γ-MnS (P63mc): theory against experiment

Curie-Weiss temperature: calculated: r2SCAN+rVV10 fit to orders -1285 K; r2SCAN -937 K | experiment: -938 K (γ)
Density: calculated: r2SCAN 3.38 g/cm³; r2SCAN+rVV10 3.43 g/cm³ | experiment: 3.28 g/cm³ (γ, X-ray density); 3.248 g/cm³ (wurtzite); 3.26 g/cm³ (γ, red, hexagonal)
Static dielectric constant: calculated: r2SCAN and HSE06 7.61; r2SCAN+rVV10, with HSE06's ε∞ 7.5 | experiment: 8.2 (γ)